- (100)-oriented Pd$_{3}$Co$_{4}$ surface (space group Immm), slab thickness = 6.5 Å: DFT (LDA) magnetic moment 1.15 μB/atom
- SrZnBiH (space group P3m1), (11-20) surface, 6.7 Å film: optB88-vdW (remark: doubtful: it includes the strain energy of another functional's geometry) surface energy 0.59 J/m2
- Pt$_{4}$RhTa$_{5}$ (space group P4/mmm): mBEEF (remark: doubtful: it includes the strain energy of another functional's geometry) formation energy -0.69 eV/atom
- Nb4Rh (space group R-3m): hybrid DFT (HSE06) density of states within about 0.4 eV of the Fermi level 0.650 states/eV per atom
- clinoenstatite-type magnesium metagermanate, B$_{\mathrm{Ge}}$ defect, 25% B-doped: MS0 net spin moment of the cell 1 μB, largest spin moment on one atom 0.680 μB
- GeSi2C3 (space group Cm), Sb substituting for Si (3-fold site), 1 in 12: PET-OMAD-S (machine-learned potential) substitution energy 2.82 eV
- CoHfYAs$_{2}$ (space group P6$_{3}$mc): hybrid DFT (HSE06) theoretical smallest direct gap 0.304 eV
- Mg$_{3}$Y$_{2}$Si$_{2}$ (space group P-1): DFT (r2SCAN) volume 22.1 Å³/atom